Computed values

crystal  space group  system  theory  remark  result
2H-tungsten diselenide  -  Fe_W center, biaxial ε_∥ = +4.5% on (0001), 12.5% Fe  rev-vdW-DF2  -  net spin magnetisation per cell 2.003 μ_B; largest local magnetic moment (spin contribution) 1.714 μ_B
Ba2As2Se5  P21  neutral As vacancy (site 4 of 4), 36-atom cell  DFT (LDA)  -  net spin magnetisation per cell 0.933 μ_B; largest local magnetic moment (spin contribution) 0.300 μ_B
CdMnSe2  Cm  neutral H interstitial, 32-atom cell  DFT-PBEsol  -  net spin magnetisation per cell 1 μ_B; largest local magnetic moment (spin contribution) 4.044 μ_B
MgGaAlO4  Imma, orthorhombic  Na_Mg center, sublattice concentration 1/4  DFT-PBEsol  -  net spin magnetisation per cell 1 μ_B; largest local magnetic moment (spin contribution) 0.136 μ_B
ordered AlAs0.875Sb0.125  Pm, monoclinic  neutral H_i center, 32-atom host supercell  DFT-PBEsol  doubtful  net spin magnetisation per cell 0.266 μ_B; largest local magnetic moment (spin contribution) 0.045 μ_B
NaLiCr2F8  Immm, orthorhombic  Co_Cr center, sublattice concentration 1/6  DFT-PBEsol  doubtful: the moment doesn't fit the electron count, so bands are partly filled on this k-mesh  net spin magnetisation per cell 18.02 μ_B; largest local magnetic moment (spin contribution) 2.718 μ_B
Sc6In2GaN9  P-31m, trigonal  neutral Vac_N center (site 1 of 3), 36-atom host supercell  DFT-PBE  doubtful  net spin magnetisation per cell 0.131 μ_B; largest local magnetic moment (spin contribution) 0.016 μ_B
carbon  -  B_C center in a sheet, sublattice concentration 1/32  PBE+D3(BJ)  doubtful: the moment doesn't fit the electron count, so bands are partly filled on this k-mesh  net spin magnetisation per cell 0.527 μ_B; largest local magnetic moment (spin contribution) 0.015 μ_B
H4PF  P63mc, hexagonal  neutral Vac_F center, 36-atom host supercell  DFT-PBE  -  net spin magnetisation per cell 1 μ_B; largest local magnetic moment (spin contribution) 0.166 μ_B
CdMnTe2  Cm, monoclinic  P_Te center (next to 1 Cd and 3 Mn), sublattice concentration 1/16  DFT-PBEsol  doubtful  net spin magnetisation per cell 0.118 μ_B; largest local magnetic moment (spin contribution) 4.066 μ_B
ordered Ge0.5Sn0.5O2  Cmmm, orthorhombic  N_O center (next to 2 Ge and 1 Sn), sublattice concentration 1/16  DFT-r2SCAN  -  net spin magnetisation per cell 1 μ_B; largest local magnetic moment (spin contribution) 0.639 μ_B
W2MoS3Se3  -  P substituting for Se (site 3 of 3) in a sheet, 16.7% P  DFT (LDA)  doubtful  net spin magnetisation per cell 0.004 μ_B; largest local magnetic moment (spin contribution) 0.001 μ_B
ordered WS0.5Se1.5  P3m1, trigonal  Br_Se center (site 1 of 3), sublattice concentration 1/12  PBE+D3(BJ)  doubtful  net spin magnetisation per cell 0.001 μ_B; largest local magnetic moment (spin contribution) 0.000 μ_B
ordered HfS1.5Se0.5  P3m1, trigonal  Sb_S center (site 1 of 3), sublattice concentration 1/12  r²SCAN+rVV10  doubtful  net spin magnetisation per cell 0.444 μ_B; largest local magnetic moment (spin contribution) 0.117 μ_B
Ti2Sn2S7Se  P3m1, trigonal  neutral Vac_Ti center (next to 6 S), 36-atom host supercell  PBE+D3(BJ)  -  net spin magnetisation per cell 0.005 μ_B; largest local magnetic moment (spin contribution) 0.001 μ_B
ordered AlP0.5As0.5  R3m, rhombohedral  neutral Vac_Al center (next to 1 As and 3 P), 28-atom host supercell  DFT (LDA)  doubtful  net spin magnetisation per cell 1.072 μ_B
In2Ga2SSe3  P3m1, trigonal  Pb_In center (next to 1 Ga and 3 S), 12.5% Pb-doped  DFT (LDA)  doubtful: the moment doesn't fit the electron count, so bands are partly filled on this k-mesh  net spin magnetisation per cell 0.605 μ_B; largest local magnetic moment (spin contribution) 0.102 μ_B
In2GaAlP4  P3m1, trigonal  Fe_Ga center, sublattice concentration 1/4  DFT-PBE  doubtful: the moment doesn't fit the electron count, so bands are partly filled on this k-mesh  net spin magnetisation per cell 4.708 μ_B; largest local magnetic moment (spin contribution) 3.295 μ_B
In2Ga2AlP5  Cm  neutral P vacancy (next to 1 Al, 2 Ga and 1 In), 30-atom cell  DFT-PBE  doubtful  net spin magnetisation per cell 0.332 μ_B; largest local magnetic moment (spin contribution) 0.030 μ_B
In5PAs3Sb  Cm, monoclinic  neutral Vac_As center (site 2 of 3), 30-atom host supercell  DFT-r2SCAN  doubtful  net spin magnetisation per cell 0.244 μ_B; largest local magnetic moment (spin contribution) 0.024 μ_B
3C-silicon carbide  F-43m, cubic  Sb_Si center, sublattice concentration 1/16  DFT-r2SCAN  doubtful: the moment doesn't fit the electron count, so bands are partly filled on this k-mesh  net spin magnetisation per cell 0.777 μ_B; largest local magnetic moment (spin contribution) 0.018 μ_B
YGa4AlN6  Cm, monoclinic  neutral Vac_Ga center (site 2 of 2), 36-atom host supercell  optB88-vdW  -  net spin magnetisation per cell 3 μ_B; largest local magnetic moment (spin contribution) 0.615 μ_B
MgZnO2  R-3m  neutral F interstitial, 28-atom cell  PBE+D3(BJ)  -  net spin magnetisation per cell 1 μ_B; largest local magnetic moment (spin contribution) 0.666 μ_B
ordered GaTe0.5Se0.5  P-6m2, hexagonal  neutral Ga_Se center, 32-atom host supercell  PBE+D3(BJ)  doubtful: the moment doesn't fit the electron count, so bands are partly filled on this k-mesh  net spin magnetisation per cell 0.555 μ_B; largest local magnetic moment (spin contribution) 0.074 μ_B
4H-lead(II) iodide  P63mc, hexagonal  In_Pb center, sublattice concentration 1/8  PBE+D3  doubtful: the moment doesn't fit the electron count, so bands are partly filled on this k-mesh  net spin magnetisation per cell 0.778 μ_B; largest local magnetic moment (spin contribution) 0.254 μ_B
Rb3TaO8  I-42m, tetragonal  neutral Vac_Rb center (12-fold site), 24-atom host supercell  DFT (LDA)  -  net spin magnetisation per cell 1 μ_B; largest local magnetic moment (spin contribution) 0.092 μ_B
TiSnO4  Cmmm, orthorhombic  vanadium at the Ti position, sublattice concentration 1/4  DFT (LDA)  -  net spin magnetisation per cell 1 μ_B; largest local magnetic moment (spin contribution) 0.878 μ_B
MgZn2O3  I-4m2  neutral Mg vacancy, under -2.4% of biaxial strain in the (001) plane, 30-atom cell  DFT-PBEsol  doubtful: the moment doesn't fit the electron count, so bands are partly filled on this k-mesh  net spin magnetisation per cell 1.883 μ_B; largest local magnetic moment (spin contribution) 0.211 μ_B
Al3As2Sb  Imm2, orthorhombic  Sn_Sb center, sublattice concentration 1/5  DFT-PBEsol  doubtful  net spin magnetisation per cell 0.470 μ_B; largest local magnetic moment (spin contribution) 0.051 μ_B
In7P2As5  R3m, rhombohedral  neutral Vac_As center (site 2 of 5), 42-atom host supercell  r²SCAN+D3(BJ)  doubtful  net spin magnetisation per cell 0.989 μ_B
ordered W0.5Mo0.5O3  P4mm, tetragonal  neutral Vac_W center, 32-atom host supercell  DFT-r2SCAN  -  net spin magnetisation per cell 4 μ_B; largest local magnetic moment (spin contribution) 1.666 μ_B
GeSi2N4  Cc, monoclinic  Cr_Ge center, sublattice concentration 1/4  DFT-PBEsol  -  net spin magnetisation per cell 1.999 μ_B; largest local magnetic moment (spin contribution) 1.753 μ_B